Q: What does r²SCAN give for silver incorporated on the titanium sublattice in beta-AuTi₃ (1 in 24)?
A: The density of states within about 0.4 eV of the Fermi level is 0.998 states/eV per atom.

Task: estimate the LDA result for monoclinic Ta₂SrO₆ (C2/m) (remark: doubtful: it includes the strain energy of another functional's geometry).
Answer: formation energy -3.33 eV/atom

Task: estimate the MGGAC result for a nanosheet of monoclinic Mo₂WS₅Te (Cm) (2 layers) (remark: doubtful).
Answer: ionization potential 4.74 eV

Q: What does r²SCAN give for silicon incorporated on the arsenic sublattice (site 1 of 2) in monoclinic Al₈P₃As₂Sb₃ (Cm) (1 in 4)?
A: The substitution energy is 2.03 eV.

Task: estimate the PBEsol+DMFT result for hexagonal Al₃MnY₃Ge₂ (P-62m) (remark: not the ground state).
Answer: largest lasting moment of a d shell in the paramagnet 2.313 μB and largest instantaneous moment of a d shell 2.805 μB

Q: What does SCAN give for a neutral Ge vacancy (4-fold site) in Ru3Ge7 (Im-3m) (40-atom cell, Ge-rich) (remark: doubtful: it includes the strain energy of another functional's geometry)?
A: The formation energy is 2.17 eV.

Q: What does SevenNet-l3i5 (machine-learned potential) give for monoclinic InAu₄Ag (C2)?
A: The bulk modulus is 103 GPa.

Q: What does GGA-PBEsol give for orthorhombic Ga₂Fe₃Si₄ (Cmcm)?
A: The volume is 12.2 Å³/atom.